r2SCAN+rVV10 gives the reaction SiH4(g) → SiH3* + H* (dissociative adsorption; SiH3 goes to the As atom and H to the Si atom) at the two atoms of one dimer (bare Si and bare As) on 2×1 reconstruction of the clean Si(001) surface (periodic surface cell, 2.36 nm²) a length of the new Si-As bond in the product of 2.36 Å and a length of the new H-Si bond in the product of 1.49 Å.